Computed values

HSE gives Br replacing Sb in GaSb (chemical potentials referenced to the elemental phases) (remark: an unsure finite-size correction; not converged with the cell's size; not checked against measurements) a formation energy (charge 0, Fermi level at VBM) of 1.70 eV.

RPBE + harmonic transition-state theory on rescaled rev-vdW-DF2 geometries and vibrations gives inward diffusion of B at the Ni/Si-terminated NiSi(010) surface (axes b < a < c, 1.7 B atoms/nm², from its most stable site on the surface to that up to 2.15 Å deep) (remark: not checked against measurements) a decadic logarithm of the 200 °C rate coefficient in s⁻¹ of 0.3, a decadic logarithm of the 300 °C rate coefficient in s⁻¹ of 2.5 and a decadic logarithm of the 400 °C rate coefficient in s⁻¹ of 4.1.

r2SCAN on r2SCAN+rVV10 geometries gives one triplet O2 molecule in a-Na2Si2O5 (lowest-energy solute site in one amorphous cell, centred 2.87 Å from the nearest atom of the solute-free host, minimum solute–host separation r(O–Na) = 2.55 Å) (remark: not checked against measurements; a learned potential made the glass; bonds of the glass change; the search can miss sites where the gas takes an electron or reacts) an incorporation energy E_inc (free-gas reference, negative means bound) of -0.11 eV.

HSE predicts that the S–vacancy complex (S(N)–V(B)) in c-BN (charge +1, spin 1/2, about Cs symmetry, nucleus: S with 3 B at 1.88 to 1.89 Å, part of the defect, 2.37 Å from the atom with the most spin) (remark: may be spin-contaminated) has a quadrupole coupling constant (QCC) eQV_zz/h for sulfur-33 of -14.1 MHz, an asymmetry parameter of the electric-field-gradient (EFG) tensor of 0.05, a spin density integrated over the atom's Voronoi cell of 0.052 electrons, a s-projected spin magnetization within the atom's PAW sphere of 0.012 electrons, a spin-up minus spin-down p occupation in the atom's PAW sphere of 0.032 electrons and an integrated d spin density inside the atomic PAW sphere of 0.009 electrons.

DD-PBE0 on HSE06 geometries predicts that the La–vacancy complex (La(Hf)–V(O)) in o-HfO2 [Pca2_1] (charge 0, spin 1/2, on the O site with 3 Hf at a mean 2.10 Å, about C1 symmetry, nucleus: O with 4 Hf at 2.09 to 2.32 Å, 2.2 Å from the atom with the most spin) (remark: the electron may be partly the host's own) has an isotropic ¹⁷O hyperfine constant A_iso of -18.4 MHz, a ¹⁷O anisotropic hfi parameter (A∥ − a)/2 of -5.49 MHz, an electric quadrupole interaction constant eQV_zz/h of O-17 of -0.89 MHz and a spin density integrated over the atom's Voronoi cell of 0.085 electrons.

r2SCAN+rVV10 gives the reaction O-SiMe(NMe2)2* + NH3 → O-SiMe(NH2)(NMe2)* + HNMe2 (co-reactant's ligand exchange; following O-H* + SiMe(NMe2)3 → O-SiMe(NMe2)2* + HNMe2; the grafted Si is bonded to one O of the surface) on low-cristobalite SiO2(101) carrying 4.9 single (Q³) SiOH groups per 100 Å² (cell area 1.63 nm²) a vacuum-aligned highest occupied eigenvalue of the initial slab of -5.11 eV, a lowest unoccupied orbital energy of the unreacted slab on the vacuum scale of -0.97 eV and an out-of-plane dipole moment change per cell from the starting surface to the transition state (outward positive) of 0.52 e Å.

optB88-vdW on rev-vdW-DF2 geometries predicts that an ordered monolayer of the thiol C12H23F3S (R-SH → RS* + H*, R = 12,12,12-trifluorododecyl, H* on a surface anion) on pristine AlN(10-10) (remark: not checked against measurements; a small difference, which magnifies errors) has an incremental reaction energy per added molecule (2.59 → 3.24 nm⁻², negative if exothermic) of -4.6 eV and an incremental reaction energy per added molecule (3.24 → 4.32 nm⁻², negative if exothermic) of -4.3 eV.

r²SCAN gives cleavage through a sheet of interstitial Ni in the (111) plane of Si [Fd-3m] (nickel sheet concentration 1.95/nm², equivalent to 1 in every 4 primitive planar cells, neutral supercell, split at an interlayer distance of 2.36 Å) (remark: on a k-mesh that may miss the band edges) a calculated band-gap energy at an unrelaxed cleavage opening of 0.25 Å of 0.41 eV, a calculated band-gap energy at an unrelaxed cleavage opening of 0.45 Å of 0.47 eV, a calculated band-gap energy at an unrelaxed cleavage opening of 0.56 Å of 0.48 eV, a calculated band-gap energy at an unrelaxed cleavage opening of 0.65 Å of 0.47 eV, a calculated band-gap energy at an unrelaxed cleavage opening of 0.9 Å of 0.36 eV and a calculated band-gap energy at an unrelaxed cleavage opening of 2.2 Å of 0.25 eV.

BEEF-vdW on rescaled rev-vdW-DF2 geometries gives near-surface N migration away from the bulk at stepped Ru(10-15) (adsorbed nitrogen at 9.9 atoms per nm² (10 per cell), only the most loosely bound atom below the surface, moving from its most favorable site between 2.15 and 4.3 Å deep to the most favorable one at most 2.15 Å deep) (remark: not checked against measurements) an overall energy barrier without zero-point correction of 0.94 eV.

harmonic transition-state theory on RPBE//rev-vdW-DF2 gives the reaction Ir(cod)(Cp)* → Ir(Cp)* + cod* on Ir(111) precovered with 7.4 O per nm² (1.61 nm² cell, cod: 1,5-cyclooctadiene) (remark: DFT didn't follow the whole path; may be too fast, as any rise to the separated fragments isn't counted; the reactant is unbound in this method, so this means little) a log10 k_fwd (s⁻¹) at 200 °C of -0.5, a log10 k_fwd (s⁻¹) at 300 °C of 2.0 and a log10 k_fwd (s⁻¹) at 400 °C of 3.8.

r2SCAN ΔSCF predicts that an In atom (with a share of the trapped electrons; neighbours O at 2.16, 2.20, 2.22 and 2.22 Å; nearest metal In at 2.87 Å; 2.96 Å from the defect) at an O vacancy holding one H (charge -1; as H on metal; the missing O was bonded to 1 In and 2 Ga; nearest metals Ga at 1.8 Å, In at 2.1 Å, Ga at 2.4 Å, In at 3.0 Å and Ga at 3.6 Å) in amorphous In-Ga oxide (In:Ga = 1:2) (remark: not checked against measurements; a learned potential made the glass; it may ionize in a larger cell; metals trap two of the electrons, and in HSE06 such forms are almost never as stable as charge +1; without the cell's charged background, about 0.2 eV higher per unit of positive charge) has an In 3d core-level shift (CLS) from the mean In binding energy in the pristine film of -0.50 eV.

transition-state theory with Eckart tunneling on ωB97M-V//ωB97X-D3(BJ) gives the gas-phase formation of SiBr2(OH)2 and HBr from SiBr3OH and H2O by protonolysis (remark: this method missed its lab check on rates; part of the path wasn't followed, so the barrier may be higher) a log10 of the ratio of reaction rate to collision rate at 100 °C in the high-pressure limit of -13.0, a log10 of the ratio of reaction rate to collision rate at 200 °C in the high-pressure limit of -11.4, a log10 of the ratio of reaction rate to collision rate at 300 °C in the high-pressure limit of -10.3 and a log10 of the ratio of reaction rate to collision rate at 400 °C in the high-pressure limit of -9.5.

r²SCAN gives P trapped at a vacancy of Hf in HfN [Fm-3m] (P coordinated by 1 N) a P LVM energy (lowest of 3 modes, fixed host) of 36 meV, an intermediate ħω of the three localized P modes in a rigid host lattice of 36 meV and a highest vibrational mode energy ħω of P (host atoms fixed) of 57 meV.

r2SCAN+rVV10//rev-vdW-DF2 predicts that the reaction Al(C2H5)* → Al* + C2H5* on Al-terminated Ni2Al3(10-11) (remark: this method puts whole depositions too far uphill) has a ΔE of reaction with adsorbates at infinite separation of -0.27 eV.

HSE06 + one-dimensional multiphonon theory gives Cu in an interstitial position in alpha-Al2O3 (spin magnetic moments of 1 and 0 μB in charge states 0 and -1, respectively, metastable in charge state 0) (remark: one charge is never the lowest (negative U); one vibration describes it poorly; near or past the s-wave limit, so it only shows fast capture; such values missed their lab check badly, and real capture can be far faster) a direct multiphonon electron capture cross-section at room temperature, charge state 0 of 1.8e-13 cm², a direct multiphonon electron capture cross-section at 150 K, charge state 0 of 2.4e-13 cm², a direct multiphonon electron capture cross-section at 450 K, charge state 0 of 1.5e-13 cm², a direct multiphonon rate coefficient for electron capture at room temperature into the defect with initial charge q = 0 of 3.3e-06 cm³/s and an E_a of the electron capture cross section around 300 K, defect initially in charge state 0 of -0.01 eV.

GGA-PBEsol gives the band of the Ge-O stretch of O bonded to Ge and Hf (mixed with the Hf-O stretch of O bonded to Ge and Hf; the lower in wavenumber of 2 such; one mode per cell) at the reacting site after the step O-H* + Hf(NMe2)4 → O-Hf(NMe2)3* + HNMe2 on Ge(100)-(2×1), with one OH and one H on each dimer, and every OH on the same side of the row (1.3 nm² cell) (remark: another conformer than in r2SCAN+rVV10; the product may have lower forms) an average length of the stretching bonds of 1.775 Å.

optB88-vdW//rev-vdW-DF2 predicts that the reaction AlH(CH3)2* → AlH(CH3)* + CH3* on Al-terminated RuAl(100) precovered with 2.5 (EtCp) per nm² (supercell area of 1.61 nm²) (remark: the same calculation in rev-vdW-DF2 missed its lab check on clean surfaces' barriers; the barrier may be too high, as the path starts above the reactants' lowest state; the layer rearranges into a higher form than its reference, and a lower one may exist; the search may have missed a lower arrangement of the layer; the barrier may be too low, as DFT didn't follow the whole path) has an apparent activation energy relative to the gas-phase reactant of 0.24 eV.

DD-RSH-CAM + a hydrogenic model with r2SCAN's band mass gives Zn in an interstitial position in rock-salt PbSe [Fm-3m] (remark: a lower state may be missing; spin-orbit coupling matters here, and is left out; this method missed its lab check) a (2+/+) level relative to the valence band maximum of 0.54 eV, a (2+/+) level's depth below the conduction band minimum of 0.00 eV, a (+/0) level relative to the valence band maximum of 0.54 eV and a (+/0) level's depth below the conduction band minimum of 0.00 eV.

r2SCAN ΔSCF predicts that an In atom (with a share of the trapped electrons; neighbours O at 2.14, 2.17, 2.21 and 2.22 Å; nearest metal Ga at 2.75 Å; 3.59 Å from the defect) at an O vacancy holding one H (charge -1; as H on metal; the missing O was bonded to 1 In and 2 Ga; nearest metals In at 1.9 Å, Ga at 2.0 Å, Ga at 2.8 Å, Ga at 3.5 Å and Ga at 3.6 Å) in amorphous indium-gallium oxide (1:5 In:Ga) (remark: not checked against measurements; a learned potential made the glass; it may ionize in a larger cell; metals trap two of the electrons, and in HSE06 such forms are almost never as stable as charge +1; without the cell's charged background, about 0.2 eV higher per unit of positive charge) has an In 3d core-level shift (CLS) from the mean In binding energy in the pristine film of -1.06 eV.

harmonic transition-state theory on rev-vdW-DF2 gives the reaction Al(N(CH3)2)2F* → Al(N(CH3)2)F* + N(CH3)2* on Al-terminated D023-ZrAl3(110) (remark: this method missed its lab check on barriers) a log10 k_fwd (s⁻¹) at 200 °C of 4.9, a log10 k_fwd (s⁻¹) at 300 °C of 6.4, a log10 k_fwd (s⁻¹) at 400 °C of 7.5, a log10 of the backward rate constant in site⁻¹ s⁻¹ at 300 °C and unit coverages of 4.4 and a reactive sticking coefficient at 300 °C (log10) of 0.0.

transition-state theory with Eckart tunneling on PW6B95-D3(BJ)//ωB97X-D3(BJ) predicts that the gas-phase reaction MoCp2 + Si(OH)2(OSiH3)2 → MoH(OSi(OH)(OSiH3)2)Cp2 (second reactant: a molecular model of a geminal silanol; surface modeled: silica) (remark: not checked against measurements; needs a change of spin, so may be far slower; another path, which needs no crossing of spins, may set the rate) has a log₁₀ k_∞ at 100 °C (singlet PES, k_∞ in cm³ molec⁻¹ s⁻¹) of -19.3, a log₁₀ k_∞ at 200 °C (singlet PES, k_∞ in cm³ molec⁻¹ s⁻¹) of -18.9, a log₁₀ k_∞ at 300 °C (singlet PES, k_∞ in cm³ molec⁻¹ s⁻¹) of -18.7 and a log₁₀ k_∞ at 400 °C (singlet PES, k_∞ in cm³ molec⁻¹ s⁻¹) of -18.5.

HSE06 at r2SCAN's lattice predicts that the P–F complex (P(N)–F(i)) in GaN (charge +1, Cs symmetry, local vibrational mode: the 3rd highest of 4, an asymmetric Ga-P-Ga stretch, in a phonon gap) (remark: its lab check passed, but had no case like this) has a harmonic frequency of 472 cm^-1.

HSE predicts that F on O's site next to P on Si's site in HfSiO4 [I41/amd] (charge -1, spin 1/2, about C1 symmetry, nucleus: F with 2 Hf at 2.06 to 2.21 Å and 1 O at 2.36 Å, part of the defect, 2.65 Å from the atom with the most spin) (remark: this charge is never the stable one; in a test radical the isotropic part was over 25% off the all-electron value) has a smallest-magnitude ¹⁹F HFC tensor principal component of 166 MHz, an intermediate-magnitude principal value of the ¹⁹F hyperfine tensor of 167 MHz, a largest-magnitude ¹⁹F HFC tensor principal component of 222 MHz and a core-polarisation correction to a_iso(¹⁹F) of -7.51 MHz.

r2SCAN on r2SCAN+rVV10 geometries predicts that an O atom (bonded to C and Si; one of 2 alike) of intact adsorbed Si(OMe)4 on bare Cu(111) (coverage 1.14 per nm²) (remark: the hole is probably overscreened in this small cell) has an atoms-in-molecules (AIM) charge on O with the core vacancy present and its charge counted of -0.79 e and an increase in the adsorbate's Bader electron population with the core hole (an overestimate of the charge transfer) of 0.39.

HISS gives a near-interfacial germanium vacancy in a SiO2/Si0.5Ge0.5 heterostructure ((001) orientation, Si0.5Ge0.5 strained to match Si) (2.1 Å into Si0.5Ge0.5 from interface no. 1, site having 2 Ge and 2 Si atoms as bonding partners) (remark: one site in one model; the defect moves or rebonds away from this site; includes a wider rearrangement of the stack; the carrier is trapped on other atoms nearby; its rebonding leaves an atom further out short of a bond; the same calculation in HSE06 missed its lab check) an ε(0/-1) − E_VBM, Si0.5Ge0.5 of 0.64 eV.

CCSD(T)//ωB97X-D3(BJ) predicts that gaseous SnCl2(OEt) (name: dichloro(ethoxo)tin) (remark: not checked against measurements; the ion is at best metastable) has an adiabatic ionization potential of 8.16 eV.

r2SCAN+rVV10 predicts that a free-standing (011) film of 6 cation layers cut from polar orthorhombic (Pca21) ZrO2 (polar axis c, with 1 × (OH⁻ added on the positive face and H⁺ added on the negative face) per 38 Å² cell) (remark: not checked against measurements; the bare film is only metastable; sensitive to the arrangement of H) has a change in ionization potential relative to the bare film (from the bulk VBM, averaged over both surfaces) of 0.23 eV.

HSE06 on r2SCAN+rVV10 geometries gives monoclinic HfO2, space group P21/c, doped with erbium (6.25% of cation sites) and containing 1.56% compensating oxygen vacancies (Hf30Er2O63 SQS supercell, one configuration, matched to the polar phase's (001) plane at +2% biaxial strain, own lowest-energy orientation) (remark: not checked against measurements) an energy relative to the polar o-phase (Pca2_1) film of -86.0 meV per formula unit.

HSE predicts that N replacing O in bixbyite In2O3 [Ia-3] (total magnetic moment 0 μB for q = +5 and 1 μB for q = +4) (remark: it has rearranged away from the named sites; an unsure charge correction; the same atoms are lower as another defect; from an extrapolated curve; such barriers missed their lab check, and real ones can be far lower) has a classical electron-capture energy barrier from the crossing of the configuration-coordinate curves, initial charge +5 of 0.21 eV.

rev-vdW-DF2 predicts that MoOF4 adsorbed on Mo(110) precovered with 10.7 F per nm² (1.12 nm² cell) (remark: this method missed its lab check on clean surfaces; the layer rearranges into a higher form than its reference, and a lower one may exist; an adsorbed state may be short-lived; it may split as it lands; the layer has a lower arrangement that the search missed) has a shift in adsorption energy vs. the clean surface (positive if weaker) of 1.23 eV.

r2SCAN+rVV10 predicts that the band of the skeletal bend at C bonded to Mo and O (mixed with the skeletal bend at Mo bonded to three Al and five C; the highest in wavenumber of 4 such; 3 modes per cell) at the reacting site after the step Mo(CO)6 → Mo(CO)5* + CO* on Al(111) (clean) (1.1 nm² surface cell) (remark: the product may have lower forms) has a proportion of the band due to the named motion of 54 %.

r²SCAN predicts that a-In-Ti-O (In:Ti = 5:1) containing an H_i defect (O–(3 In, 1 Ti) sites, mean value) (remark: a learned potential made the glass; not checked against measurements) has a site energy relative to the O-site mean in charge state +1 of 0.16 eV.